DFT (r2SCAN) predicts that a Zn atom (bonded to 4 O at 1.94 to 2.08 Å) in amorphous InGaZnO₄ (a-InGaZnO₄) (defect-free, quenched sample 3) (remark: such values missed their lab check; a learned potential made the glass) has a ⁶⁷Zn C_Q of 14.7 MHz and a quadrupolar asymmetry of 0.64.